Compound	Case	Theory	Remark	Result
aqueous cleavage of the In-O bond of In(OH)2(H2O)-OSn(OH)3 (a cluster model of an oxide of In, Ga, Zn or Sn, such as IGZO or ITO) by H3PO4	3 extra explicit H2O, [etchant] = 1 M, incoming ligand coordinates to the metal first	ωB97M-V/SMD//B3LYP-D4	this method missed its lab check; in ωB97M-V/SMD it lies below a neighboring minimum, so is no barrier from that side; includes the metal's uptake of water; the metal may hold too few waters; forms with a further bridge, which can be much lower, were left out	Gibbs energy of activation Δ‡G for TS1 measured from the isolated reactants (formation of the In-O bond, 25 °C) -82.9 kJ/mol
Ge-H oxidation step for SiGe in aqueous PAA (peracetic acid) modeled with the Ge(SiH3)2F-H cluster	reactants plus 3 explicit H2O, etchant conc. 1 M, multistep oxidative route	ωB97M-V/SMD//B3LYP-D4	this method missed its lab check; no saddle was found, so a constrained structure stands in for it	Gibbs energy of activation Δ‡G for TS1 measured from the isolated reactants (formation of the Ge-O bond, 25 °C) 24.9 kJ/mol
wet-chemical Si-H bond oxidation by aqueous H2O2 in a Si(SiH3)2F-H cluster representing silicon	reactants plus 3 explicit H2O, etchant conc. 1 M, multistep oxidative route	r2SCAN-D4/SMD//B3LYP-D4	this method missed its lab check; in ωB97M-V/SMD it lies below a neighboring minimum, so is no barrier from that side	Gibbs free energy of the first transition state (Si-O bond formation and H transfer) relative to the separated reactants at 25 °C 26.4 kJ/mol
aqueous reaction of H2O2 with GeH2(OH)-GeH3 (a model cluster for germanium) that oxidizes the Ge–Ge bond	reactants plus 3 explicit H2O, etchant conc. 1 M, multistep oxidative route	r2SCAN-D4/SMD//B3LYP-D4	this method missed its lab check; in ωB97M-V/SMD it lies below a neighboring minimum, so is no barrier from that side	G_rel of the 1st TS (Ge–O formation with 2-fold H transfer, 25 °C, separated reactants as reference) 74.0 kJ/mol